Calculated properties

compound & space group & theory & result \\
\hline
Sr2CuO2(CO3) & I-42m & r2SCAN meta-GGA & hole mass (in the ab plane) 0.36 m_e \\
Cs2AgMnS4 & Fddd, No. 70 & r2SCAN+rVV10 & hole mass (along a) 0.68 m_e; hole mass (along c) 5.8 m_e; hole mass (along b) 28 m_e \\
NaAgMnCl6 & C2 & r2SCAN+U+rVV10 & hole mass (along b) 3.1 m_e \\
VSe4Br & C2/c, No. 15 & r2SCAN+rVV10 & hole mass (along a) 0.65 m_e; hole mass (normal to the ab plane) 2.1 m_e; hole mass (along b) 2.7 m_e \\
ordered In0.25Ga0.75Te & P63mc, No. 186 & r2SCAN+rVV10 & hole mass (in the ab plane) 1.0 m_e; hole mass (along c) 0.12 m_e \\
NaCe2N3 & Immm, No. 71 & r2SCAN meta-GGA & hole mass (along a) 0.98 m_e; hole mass (along c) 1.4 m_e; hole mass (along b) 7.4 m_e \\
YBe3P3 & R-3, No. 148 & r2SCAN meta-GGA & hole mass (in the ab plane) 0.29 m_e; hole mass (along c) 0.54 m_e \\
Sr3Al2PuO9 & P-3m1 & r2SCAN meta-GGA & hole mass (in the ab plane) 3.3 m_e; hole mass (along c) 4.6 m_e \\
CaLa2MoO6 & P21/c & r2SCAN+U & hole mass (at 20° from a) 3.9 m_e; hole mass (at 20° from the normal to the ab plane) 16 m_e; hole mass (along b) 26 m_e \\
K2TlCdF5 & Immm & r2SCAN meta-GGA & hole mass (along a) 0.67 m_e; hole mass (along b) 16 m_e \\
CdGa2SnAs4 & I-42m, No. 121 & r2SCAN+rVV10 & hole mass (in the ab plane) 0.31 m_e; hole mass (along c) 0.38 m_e \\
BaNd2S4 & Pnma, No. 62 & r2SCAN+rVV10 & hole mass (along a) 0.59 m_e; hole mass (along b) 1.6 m_e; hole mass (along c) 2.0 m_e \\